First-principles data

interstitial H in amorphous InGaZnO4 of low density (4.75 g/cm³) / DD-PBE0 (remark: a learned potential made the glass; not checked against measurements) / std. dev. over sites of the lowest single-hop barrier for the proton to move to another O, charge +1 0.28 eV